First-principles data

* amorphous SiO₂ surface with 4.1 OH groups per square nanometer, reaction O-H* + SiH2(NHtBu)2 → O-SiH(NHtBu)2* + H2 (first ligand exchange), 1.45 nm² supercell: r²SCAN+rVV10 (remark: one patch of a glass that a learned potential made; charges from the smooth valence density) transition-state Bader charge of the reacting oxygen atom -1.54 e, transition-state Bader charge of the reacting silicon atom 2.96 e